DFT results

With GGA-PBE, we obtain for A-type Nd2O3 (biaxial ε_∥ = +1.5%, (0001) plane) a net spin moment of 1.2 μB per atom.